Calculated properties

Compound	Case	Theory	Remark	Result
α-cristobalite SiO2(101) with 4.9 single silanols per nm²	reaction B-O-H* + Sn(NMe2)4 → B-O-Sn(NMe2)3* + HNMe2 (next cycle's ligand exchange; following O-H* + BCl3 → O-BCl2* + HCl and then O-BCl2* + H2O → O-BCl(OH)* + HCl and then O-BCl(OH)* + H2O → O-B(OH)2* + HCl; the grafted B is bonded to one O of the surface), 1.63 nm² cell	RPBE//r2SCAN+rVV10	r2SCAN+rVV10 missed its lab check on barriers; a lower path may exist	activation barrier (from the adsorbed state) 0.22 eV; transition-state energy (relative to the separated reactants) 0.29 eV; reverse barrier (from the adsorbed products) 0.77 eV; overall barrier (largest rise from any state to a later one, desorption included) 0.38 eV
Si-H/NH-terminated β-Si$_{3}$N$_{4}$(0001) at 6.0 and 6.0 nm⁻² respectively	etch step (*N)2(*NH)SiH + HF(g) → (*N)2(*NH)SiF + H2(g) (HF replacing H), 1.50 nm² slab model	HSE06-D3(BJ)//r2SCAN+rVV10 with a ωB97M-V cluster correction	r2SCAN+rVV10 missed its lab check on barriers	activation barrier (from the adsorbed state) 1.73 eV; transition-state energy (relative to the separated reactants) 1.27 eV; reverse barrier (from the adsorbed products) 2.87 eV
otherwise Cl-terminated Ge(001)-(2×1)	reaction SiH3Cl(g) → SiH3* + Cl* (dissociative adsorption) at the two atoms of one dimer (bare Ge and bare Ge), lateral cell area of 2.56 nm²	r2SCAN+rVV10	this method missed its lab check on barriers	activation barrier (from the adsorbed state) 0.59 eV; transition-state energy (relative to the separated reactants) -0.14 eV; reverse barrier 1.43 eV
hydroxylated α-Al2O3(0001), with 15.3 bridging OH per nm²	reaction O-H* + VO(OiPr)3 → O-VO(OiPr)2* + iPrOH (first ligand exchange), 1.37 nm² cell	ωB97M-V//r2SCAN+rVV10	r2SCAN+rVV10 missed its lab check on barriers	activation barrier (from the adsorbed state) 1.31 eV; transition-state energy (relative to the separated reactants) -0.31 eV; reverse barrier (from the adsorbed products) 0.63 eV; overall barrier (largest rise from any state to a later one, desorption included) 1.31 eV